Simulation summary

We ran LDA on r²SCAN+rVV10 geometries on an unsupported (110) nanosheet of 7 cation layers taken from cubic rock-salt GaN (Fm-3m) (without adsorbed species) (remark: not checked against measurements) and found that its energy of the crystal that it was cut from relative to the bulk wurtzite (P63mc) phase is 872.5 meV per cation.